Relaxed structures from a DFT study of interstitial O at the As core of the Frank partial of vacancy type in GaAs (F-43m)

They can include metastable forms and reference structures, such as a clean host or a free molecule. Learned potentials proposed many of the starting structures, and made any amorphous part.

The defect in the dipole's cell (As308Ga308O, charge -2), relaxed in r2SCAN:
617
Lattice="21.3215 -21.2769 -1.8854 20.0624 21.2769 1.9412 0 0 16.0337" pbc="T T T"
As 23.968 -11.877 0.047
Ga 26.286 -11.039 0.023
As 26.292 -8.581 0.031
Ga 28.54 -7.617 0.005
As 33.068 -7.465 0.028
Ga 7.872 -6.623 0.036
Ga 35.27 -6.271 0.046
As 28.516 -5.207 0.022
Ga 24.013 -4.543 0.046
As 7.914 -4.156 0.019
Ga 30.559 -3.883 0.033
As 35.275 -3.742 0.044
Ga 10.288 -3.616 -0.026
Ga 3.34 -2.96 0.01
Ga 37.632 -2.857 0.048
Ga 29.547 -1.7 0.029
Ga 26.371 -1.223 0.026
As 3.403 -0.473 -0.03
As 37.696 -0.36 0.044
As 19.096 -18.348 0.085
Ga 21.485 -17.585 0.086
As 21.579 -15.121 0.068
Ga 23.938 -14.342 0.053
Ga 16.944 -14.104 0.077
As 17.003 -11.641 0.076
Ga 19.348 -10.952 0.068
Ga 12.436 -10.413 0.073
As 19.385 -8.503 0.073
As 12.461 -7.971 0.084
Ga 21.704 -7.755 0.058
Ga 14.825 -7.399 0.059
As 21.716 -5.311 0.064
As 14.868 -4.975 0.06
Ga 17.205 -4.337 0.07
As 24.112 -2.109 0.05
As 17.276 -1.92 0.086
Ga 19.578 -1.178 0.067
Ga 12.684 -0.615 0.114
Ga 14.944 2.097 0.229
As 12.601 1.711 0.911
Ga 9.474 7.553 1.779
As 6.935 -0.621 1.873
Ga 4.669 0.33 1.932
As 7.337 6.21 1.916
As 14.084 7.636 1.92
As 9.532 10.016 1.872
As 16.301 11.014 1.944
Ga 11.683 11.32 1.907
As 18.63 14.314 1.946
As 21.03 17.558 1.943
Ga 27.453 -14.284 2.03
As 27.469 -11.782 2.036
Ga 29.687 -10.629 2.011
As 29.761 -8.164 2.028
Ga 25.153 -7.766 2.04
As 8.968 -7.559 2.044
Ga 31.893 -6.793 2.036
As 25.157 -5.315 2.045
As 11.355 -4.527 2.042
Ga 27.415 -4.387 2.027
As 31.889 -4.281 2.038
As 4.493 -3.834 2.014
Ga 6.878 -3.14 2.016
Ga 34.052 -2.941 2.042
As 27.738 -1.955 2.031
As 13.775 -1.741 2.045
As 34.056 -0.31 2.036
Ga 38.947 0.448 2.046
Ga 31.87 0.994 2.025
As 22.99 1.179 2.045
Ga 25.295 1.955 2.03
As 4.931 2.828 1.982
As 32.151 3.477 2.017
Ga 7.347 3.648 1.988
Ga 34.536 4.029 2.022
As 25.299 4.363 2.019
As 18.535 4.518 2.04
Ga 27.642 4.933 2.015
Ga 20.819 5.301 2.022
As 34.649 6.514 2.016
As 27.722 7.365 1.999
As 20.842 7.741 1.988
Ga 30.101 7.871 2.001
Ga 23.155 8.484 1.991
Ga 16.327 8.569 1.959
As 30.125 10.325 1.993
As 23.187 10.926 1.975
Ga 25.527 11.615 1.981
Ga 18.606 11.858 1.958
As 25.565 14.059 1.968
Ga 20.971 15.1 1.955
As 22.672 -18.411 2.095
Ga 17.932 -17.495 2.089
As 25.113 -15.149 2.062
As 18.06 -15.016 2.078
Ga 20.422 -14.282 2.074
As 20.48 -11.818 2.069
As 13.544 -11.329 2.08
Ga 22.816 -11.047 2.055
Ga 15.898 -10.712 2.078
As 22.845 -8.589 2.056
As 15.922 -8.265 2.086
Ga 18.268 -7.62 2.075
Ga 11.329 -6.978 2.051
As 18.295 -5.185 2.087
Ga 20.606 -4.453 2.068
Ga 13.75 -4.131 2.06
As 20.685 -2.017 2.077
Ga 22.991 -1.249 2.055
Ga 16.119 -1.092 2.076
As 16.257 1.304 2.102
Ga 18.515 2.087 2.067
Ga 13.984 5.237 2.12
As 11.566 4.703 2.525
O 9.655 -0.462 3.429
As 12.727 1.411 3.402
As 10.84 6.851 3.658
Ga 8.037 0.26 3.875
Ga 12.884 8.255 3.901
As 12.887 10.694 3.919
Ga 15.124 11.759 3.947
As 15.145 14.24 3.937
Ga 17.463 15.124 3.949
As 17.499 17.594 3.94
Ga 19.87 18.398 3.947
As 19.963 20.876 3.942
Ga 26.274 -11.037 4.043
As 26.283 -8.578 4.047
Ga 28.517 -7.585 4.026
As 33.075 -7.477 4.038
Ga 7.877 -6.583 4.038
As 28.503 -5.185 4.038
As 7.97 -4.12 4.011
Ga 30.557 -3.879 4.04
As 35.277 -3.743 4.043
Ga 3.364 -2.95 4.017
Ga 29.545 -1.698 4.014
Ga 26.372 -1.228 4.042
As 3.51 -0.465 4.001
As 37.698 -0.359 4.045
Ga 1.17 0.389 3.998
As 30.529 0.502 4.034
Ga 35.352 0.511 4.03
As 26.398 1.153 4.043
Ga 21.858 2.017 4.05
Ga 15.004 2.076 4.033
As 8.482 2.712 4.012
As 35.61 3.042 4.028
Ga 3.746 3.646 3.988
As 28.733 4.123 4.039
As 21.913 4.452 4.034
Ga 31.12 4.486 4.033
Ga 24.217 5.196 4.039
Ga 17.418 5.33 4.042
As 31.208 6.943 4.013
Ga 33.572 7.489 4.021
As 24.27 7.626 3.996
As 17.432 7.767 3.982
Ga 26.609 8.286 3.982
Ga 19.727 8.58 3.993
As 26.642 10.717 3.979
As 19.745 11.029 3.969
Ga 29.016 11.265 3.992
Ga 22.071 11.798 3.976
As 22.116 14.252 3.962
Ga 24.471 14.975 3.973
As 19.099 -18.348 4.096
Ga 21.49 -17.588 4.099
As 21.578 -15.123 4.08
Ga 23.936 -14.343 4.07
Ga 16.942 -14.107 4.079
As 23.96 -11.877 4.061
As 17.001 -11.643 4.076
Ga 19.347 -10.951 4.072
Ga 12.434 -10.363 4.07
As 19.383 -8.502 4.074
As 12.441 -7.91 4.073
Ga 21.704 -7.756 4.061
Ga 14.807 -7.354 4.096
Ga 35.273 -6.272 4.051
As 21.716 -5.311 4.066
As 14.826 -4.922 4.122
Ga 24.015 -4.545 4.05
Ga 17.175 -4.321 4.091
Ga 10.379 -3.594 4.13
Ga 37.635 -2.856 4.055
As 24.111 -2.111 4.055
As 17.226 -1.903 4.106
Ga 19.54 -1.172 4.074
Ga 12.73 -0.925 4.106
As 19.563 1.26 4.095
As 15.162 4.477 4.08
Ga 11.006 3.024 4.228
As 10.477 -1.284 4.808
Ga 28.611 1.834 4.795
Ga 9.556 7.32 5.785
As 9.596 9.872 5.83
As 7.336 6.17 5.903
As 13.991 7.509 5.933
Ga 11.683 11.299 5.921
Ga 27.488 -14.302 6.047
As 27.483 -11.796 6.036
Ga 29.716 -10.673 5.956
As 29.775 -8.192 6.003
As 8.98 -7.546 6.047
Ga 31.892 -6.791 6.034
Ga 27.412 -4.378 6.045
As 31.891 -4.276 6.043
As 4.516 -3.824 6.018
Ga 6.913 -3.134 6.013
Ga 34.069 -2.957 6.049
As 27.751 -1.95 6.044
As 7.095 -0.616 6.019
As 34.119 -0.34 6.042
Ga 4.785 0.311 6.02
Ga 38.949 0.448 6.049
Ga 31.93 0.875 6.034
Ga 25.222 1.917 6.038
As 4.955 2.817 5.992
As 32.148 3.415 6.025
Ga 7.366 3.627 6.022
Ga 34.521 4.021 6.029
As 25.342 4.346 6.024
Ga 27.669 5.071 6.02
Ga 20.803 5.292 6.038
As 34.647 6.508 6.023
As 27.709 7.467 6.006
As 20.857 7.735 5.993
Ga 30.105 7.898 6.01
Ga 16.243 8.507 5.974
Ga 23.167 8.489 5.998
As 30.132 10.349 6.002
As 23.193 10.931 5.982
As 16.28 10.972 5.956
Ga 25.538 11.607 5.989
Ga 18.589 11.841 5.968
As 25.578 14.058 5.978
As 18.627 14.304 5.956
Ga 20.972 15.099 5.964
As 21.046 17.561 5.951
As 22.685 -18.41 6.104
Ga 17.929 -17.493 6.095
As 25.133 -15.151 6.067
As 18.056 -15.013 6.086
Ga 20.417 -14.279 6.081
As 20.476 -11.815 6.076
As 13.538 -11.318 6.075
Ga 22.811 -11.043 6.065
Ga 15.897 -10.725 6.079
As 22.841 -8.584 6.066
As 15.926 -8.284 6.082
Ga 25.149 -7.76 6.051
Ga 18.267 -7.626 6.079
Ga 11.36 -7.016 6.117
As 25.154 -5.31 6.055
As 18.294 -5.194 6.084
Ga 20.604 -4.461 6.07
Ga 13.725 -3.991 6.147
As 20.674 -2.027 6.071
Ga 22.979 -1.258 6.055
Ga 16.154 -1.051 6.146
As 22.946 1.169 6.051
As 16.056 1.357 6.137
Ga 18.38 2.099 6.081
As 18.507 4.529 6.066
Ga 13.888 5.054 6.064
As 11.382 -4.591 6.156
As 13.804 -1.555 6.221
As 12.093 3.421 6.364
Ga 28.611 1.835 7.268
As 10.703 6.841 7.838
Ga 12.823 8.181 7.93
As 12.873 10.649 7.93
As 15.14 14.235 7.945
As 17.501 17.594 7.947
As 19.976 20.875 7.942
Ga 26.285 -11.037 8.044
As 26.291 -8.579 8.049
Ga 28.54 -7.616 8.022
As 33.069 -7.465 8.044
Ga 7.876 -6.609 8.046
As 28.515 -5.207 8.037
As 7.932 -4.15 8.03
Ga 30.559 -3.882 8.047
Ga 3.374 -2.954 8.022
Ga 29.546 -1.699 8.046
Ga 26.369 -1.222 8.036
As 3.505 -0.469 8.015
Ga 8.482 0.115 8.017
Ga 1.17 0.39 8.002
As 30.528 0.502 8.032
As 26.401 1.158 8.032
As 8.591 2.809 8.03
As 35.609 3.041 8.033
Ga 3.768 3.644 7.994
As 28.732 4.129 8.007
As 21.923 4.453 8.037
Ga 31.12 4.488 8.013
Ga 24.224 5.198 8.011
As 31.208 6.945 8.012
Ga 33.569 7.498 8.019
As 24.271 7.629 8.007
As 17.449 7.782 7.976
Ga 26.61 8.289 8.027
Ga 19.741 8.588 7.986
As 26.643 10.721 8.005
As 19.753 11.036 7.973
Ga 29.016 11.278 8.002
Ga 15.106 11.747 7.951
Ga 22.078 11.805 7.982
As 22.125 14.259 7.97
Ga 24.48 14.985 7.975
Ga 17.461 15.122 7.956
Ga 19.877 18.397 7.953
As 19.097 -18.348 8.1
Ga 21.487 -17.586 8.1
As 21.579 -15.121 8.082
Ga 23.938 -14.342 8.068
Ga 16.942 -14.102 8.089
As 23.967 -11.876 8.063
As 17 -11.638 8.086
Ga 19.345 -10.949 8.08
Ga 12.435 -10.404 8.092
As 19.381 -8.5 8.082
As 12.455 -7.962 8.112
Ga 21.701 -7.753 8.07
Ga 14.818 -7.388 8.087
Ga 35.271 -6.27 8.062
As 21.713 -5.308 8.073
As 14.858 -4.964 8.099
Ga 24.011 -4.541 8.058
Ga 17.197 -4.333 8.097
As 35.277 -3.742 8.06
Ga 10.29 -3.524 8.134
Ga 37.636 -2.857 8.063
As 24.109 -2.107 8.057
As 17.278 -1.917 8.124
Ga 19.578 -1.175 8.09
As 37.699 -0.36 8.054
Ga 35.352 0.51 8.054
As 19.572 1.257 8.056
Ga 21.864 2.018 8.056
Ga 10.704 4.316 8.145
As 15.121 4.517 8.107
Ga 17.386 5.351 8.072
Ga 14.976 2.111 8.238
Ga 12.619 -0.649 8.257
As 10.357 -1.22 8.885
As 12.641 1.748 8.876
Ga 9.471 7.552 9.796
As 7.352 6.18 9.948
As 14.089 7.642 9.935
As 9.533 10.016 9.889
Ga 11.683 11.32 9.923
Ga 27.457 -14.293 10.042
Ga 29.686 -10.631 10.028
As 29.761 -8.165 10.045
Ga 27.414 -4.386 10.041
As 4.5 -3.836 10.036
Ga 6.888 -3.142 10.022
As 27.736 -1.955 10.043
As 7.056 -0.631 10.007
As 34.054 -0.31 10.047
Ga 4.756 0.309 10.034
Ga 31.868 0.995 10.039
Ga 25.296 1.958 10.047
As 4.956 2.814 10.015
As 32.15 3.478 10.032
Ga 7.381 3.591 10.012
Ga 34.535 4.031 10.034
As 25.3 4.365 10.035
Ga 27.643 4.936 10.032
Ga 20.823 5.305 10.039
As 34.648 6.516 10.024
As 27.723 7.368 10.015
As 20.845 7.745 10.004
Ga 30.1 7.877 10.017
Ga 23.158 8.487 10.007
Ga 16.331 8.575 9.974
As 30.124 10.331 10.007
As 23.189 10.93 9.991
As 16.305 11.019 9.961
Ga 25.529 11.62 9.997
Ga 18.61 11.864 9.974
As 25.571 14.064 9.985
As 18.638 14.32 9.963
Ga 20.981 15.107 9.97
As 21.054 17.565 9.959
As 22.667 -18.41 10.11
Ga 17.927 -17.495 10.101
As 25.111 -15.147 10.077
As 18.057 -15.016 10.09
Ga 20.419 -14.28 10.086
As 20.478 -11.817 10.081
As 27.47 -11.787 10.053
As 13.549 -11.343 10.088
Ga 22.813 -11.045 10.068
Ga 15.901 -10.719 10.093
As 22.844 -8.587 10.069
As 15.93 -8.273 10.099
Ga 25.151 -7.762 10.054
As 8.972 -7.562 10.059
Ga 18.274 -7.625 10.091
Ga 11.344 -7.012 10.113
Ga 31.892 -6.793 10.052
As 25.156 -5.312 10.058
As 18.306 -5.191 10.099
As 11.366 -4.574 10.129
Ga 20.615 -4.455 10.083
As 31.888 -4.281 10.053
Ga 13.751 -4.122 10.115
Ga 34.051 -2.942 10.057
As 20.704 -2.018 10.088
As 13.813 -1.73 10.141
Ga 23.005 -1.247 10.069
Ga 16.152 -1.096 10.136
Ga 38.949 0.448 10.051
As 22.992 1.181 10.062
As 16.274 1.304 10.119
Ga 18.527 2.091 10.085
As 18.539 4.523 10.055
Ga 13.991 5.242 10.131
As 11.57 4.725 10.53
As 12.75 1.486 11.39
As 10.847 6.864 11.673
Ga 12.89 8.262 11.916
As 12.889 10.699 11.935
As 19.966 20.874 11.939
Ga 28.516 -7.584 12.042
As 7.909 -4.155 12.048
Ga 3.346 -2.961 12.029
Ga 29.545 -1.698 12.03
As 3.448 -0.477 12.005
As 37.692 -0.359 12.049
Ga 1.129 0.393 12.004
Ga 35.348 0.51 12.04
Ga 15.037 2.096 12.046
As 8.55 2.592 12.039
As 35.607 3.042 12.041
Ga 3.744 3.649 11.997
Ga 31.12 4.485 12.049
As 31.208 6.942 12.028
Ga 33.575 7.48 12.033
As 24.27 7.626 12.012
As 17.435 7.773 11.998
Ga 26.608 8.284 11.999
Ga 19.73 8.583 12.009
As 26.641 10.715 11.996
As 19.746 11.031 11.985
Ga 29.015 11.264 12.009
Ga 15.126 11.762 11.963
Ga 22.072 11.798 11.992
As 15.147 14.242 11.954
As 22.118 14.253 11.98
Ga 24.473 14.974 11.988
Ga 17.465 15.125 11.964
As 17.502 17.594 11.954
Ga 19.875 18.397 11.957
As 19.089 -18.347 12.109
Ga 21.478 -17.583 12.11
As 21.571 -15.119 12.094
Ga 23.928 -14.338 12.08
Ga 16.943 -14.113 12.095
As 23.957 -11.873 12.075
As 17.005 -11.65 12.091
Ga 19.349 -10.956 12.088
Ga 26.271 -11.034 12.054
Ga 12.446 -10.412 12.089
As 26.281 -8.575 12.06
As 19.389 -8.507 12.089
As 12.469 -7.973 12.092
Ga 21.708 -7.758 12.078
As 33.073 -7.478 12.054
Ga 14.826 -7.379 12.116
Ga 7.867 -6.623 12.058
Ga 35.272 -6.273 12.067
As 21.723 -5.314 12.081
As 28.501 -5.185 12.054
As 14.86 -4.948 12.135
Ga 24.02 -4.545 12.067
Ga 17.204 -4.334 12.112
Ga 30.556 -3.881 12.056
As 35.275 -3.743 12.058
Ga 37.632 -2.857 12.067
As 24.12 -2.111 12.072
As 17.29 -1.917 12.124
Ga 19.588 -1.17 12.094
Ga 26.379 -1.226 12.059
Ga 12.714 -0.806 12.136
Ga 8.22 0.075 12.086
As 30.531 0.502 12.05
As 26.4 1.154 12.06
As 19.571 1.262 12.115
Ga 21.864 2.019 12.069
As 28.733 4.123 12.055
As 15.168 4.493 12.097
As 21.915 4.454 12.051
Ga 24.218 5.197 12.056
Ga 17.425 5.337 12.058
Ga 10.291 -3.657 12.169
Ga 11.028 3.073 12.251
As 10.346 -1.237 12.784
Ga 28.612 1.833 12.813
Ga 9.558 7.312 13.797
As 9.596 9.867 13.846
As 7.342 6.14 13.906
Ga 11.682 11.298 13.937
Ga 27.482 -14.301 14.043
As 27.481 -11.796 14.042
Ga 29.716 -10.674 13.97
As 29.774 -8.193 14.019
As 4.47 -3.846 14.041
As 6.914 -0.637 14.047
Ga 4.65 0.329 14.014
As 4.939 2.816 14.001
As 32.147 3.413 14.041
Ga 7.375 3.582 14.012
Ga 34.522 4.017 14.046
As 25.341 4.345 14.042
Ga 27.669 5.067 14.038
As 34.648 6.501 14.038
As 13.991 7.512 13.95
As 27.708 7.463 14.023
As 20.854 7.733 14.01
Ga 30.104 7.891 14.026
Ga 16.243 8.505 13.992
Ga 23.165 8.484 14.015
As 30.133 10.34 14.017
As 23.187 10.925 13.999
As 16.279 10.971 13.973
Ga 25.533 11.594 14.005
Ga 18.586 11.838 13.985
As 25.566 14.044 13.995
As 18.622 14.301 13.973
Ga 20.966 15.093 13.979
As 21.033 17.555 13.968
As 22.667 -18.408 14.114
Ga 17.927 -17.493 14.114
As 25.124 -15.144 14.076
As 18.055 -15.014 14.105
Ga 20.416 -14.28 14.1
As 20.476 -11.816 14.095
As 13.547 -11.339 14.099
Ga 22.81 -11.043 14.083
Ga 15.904 -10.74 14.098
As 22.842 -8.585 14.084
As 15.941 -8.302 14.1
Ga 25.149 -7.76 14.069
As 8.976 -7.565 14.068
Ga 18.28 -7.637 14.098
Ga 11.366 -7.089 14.102
Ga 31.891 -6.791 14.051
As 25.155 -5.309 14.074
As 18.313 -5.206 14.104
As 11.411 -4.665 14.104
Ga 20.619 -4.465 14.089
Ga 27.412 -4.378 14.063
As 31.89 -4.276 14.06
Ga 13.748 -4.014 14.129
Ga 6.848 -3.164 14.053
Ga 34.068 -2.956 14.065
As 20.696 -2.031 14.095
As 27.752 -1.95 14.064
Ga 22.995 -1.259 14.078
Ga 16.197 -1.044 14.12
As 34.121 -0.34 14.058
Ga 38.923 0.449 14.06
Ga 31.931 0.873 14.05
As 22.95 1.168 14.07
Ga 25.224 1.916 14.056
Ga 18.383 2.1 14.1
As 18.505 4.528 14.084
Ga 13.888 5.059 14.082
Ga 20.802 5.29 14.056
As 13.844 -1.568 14.17
As 16.053 1.36 14.158
As 12.103 3.417 14.387
As 10.365 -1.19 15.349
Ga 28.613 1.833 15.286
As 10.703 6.84 15.853
Ga 12.822 8.182 15.948
As 12.871 10.649 15.947
As 19.936 20.874 15.946
Ga 8.291 0.186 15.956
Ga 1.099 0.397 16.009
As 30.531 0.501 16.05
Ga 3.749 3.655 16.001
As 28.732 4.127 16.025
Ga 31.12 4.484 16.03
Ga 24.223 5.195 16.028
As 31.209 6.94 16.029
Ga 33.573 7.482 16.04
As 24.268 7.624 16.025
As 17.441 7.77 15.994
Ga 26.607 8.281 16.044
Ga 19.734 8.579 16.004
As 26.639 10.712 16.022
As 19.745 11.027 15.991
Ga 29.013 11.259 16.02
Ga 15.104 11.745 15.968
Ga 22.07 11.793 15.999
As 15.136 14.233 15.962
As 22.11 14.247 15.987
Ga 24.463 14.964 15.992
Ga 17.455 15.118 15.972
As 17.49 17.59 15.963
Ga 19.861 18.395 15.967
Ga 35.351 0.509 16.075
As 26.402 1.157 16.05
As 19.569 1.254 16.074
Ga 21.862 2.015 16.073
As 8.564 2.817 16.052
As 35.608 3.04 16.052
As 15.105 4.504 16.127
As 21.921 4.45 16.054
Ga 17.377 5.337 16.092
Ga 10.721 4.319 16.169
